DFT results

At the PBEsol+DMFT level, TiZrAl4 (F-43m) shows a largest long-lived d-shell local moment in the paramagnetic state of 0.153 Bohr magnetons, a max. d-shell μ_inst of 1.631 Bohr magnetons and a m*/m_band of 1.113.

According to r²SCAN, hexagonal CsNbCl3 (P6_3/mmc) has an E_form of -1.63 eV atom⁻¹.

According to HSE06, PbLa2O4 (Cmcm) has a theoretical smallest direct gap of 4.054 eV.

According to HSE06, tetragonal Pt4CuAl5 (P4/mmm) has a DOS near E_F (about ±0.2 eV) of 0.190 states/eV per atom.

According to PBEsol, orthorhombic Ni6AgAl2 (Fmmm) has a mean atomic volume of 11.6 Å³/atom.

At the rVV10 level, monoclinic Sn2GeZnSe4 (Pm) shows a mean atomic volume of 27.4 Å³/atom.

According to MS2, Pb2ScBiO6 (Fm-3m) (on the lattice of Pb2ScNbO6) has a theoretical band gap E_g of 2.63 eV.

At the PBEsol level, trigonal ZnHg2SSe2 (P3m1) (under 6 GPa) shows a DOS near E_F (about ±0.2 eV) of 0.396 states/eV per atom.

At the rev-vdW-DF2 level, orthorhombic selenium(VI) oxide (SeO3) (Ama2) shows a hole effective mass m_h* harmonically averaged over directions of 2.464 m0.

At the LDA level, C11b Cr2Al (I4/mmm) (at 6 GPa) shows a DOS near E_F (about ±0.2 eV) of 0.850 states/eV per atom and an avg. Fermi velocity v_F of 2.757 10⁵ m/s.

At the GAM level, trigonal ordered Ta0.5Nb0.5Fe2 (P-3m1) shows a DOS near E_F (about ±0.4 eV) of 0.981 states/eV per atom, a spin polarisation of the electronic states near the Fermi level of 19.90 % and a maximum site-projected spin moment of 2.551 Bohr magnetons.

According to DSH, MgVO3 (Cmcm) has a net magnetic moment μ of 0.20 Bohr magnetons per atom.